crystal & space group & case & method & result \\
\hline
Mg$_2$Ir$_5$AlB$_2$ & P4/mbm & substitutional cobalt on the iridium site (4-fold site), substituted fraction x = 1/20 & r²SCAN & substitution energy E$_{sub}$ 0.62 eV \\
Pd7SnSb2 & Fmmm & Ge substituting for Sb, 1 in 6 & r2SCAN+SOC & electronic density of states near the Fermi level (within about 0.4 eV) 0.334 states/eV per atom \\